Formula & Symmetry & Case & Method & Result \\
\hline
C18H4F4N4S4 & P-1 & at 4.5 GPa & HSE06+D3 & theoretical band gap 1.5 eV \\
YRh3Si2 & P6/mmm & - & DFT-LDA & density of states within about 0.2 eV of the Fermi level 0.280 states/eV per atom \\
AuPbBi & P3m1 & +2% biaxial strain in the (0001) plane, other dimensions held & GGA-PBEsol & density of states within about 0.2 eV of the Fermi level 0.439 states/eV per atom; mean Fermi velocity 8.754 10⁵ m/s; mean in-plane stress, positive in tension 1.412 GPa \\
Zn6CdSe7 & R3m & - & r2SCAN meta-GGA & bulk modulus 63 GPa \\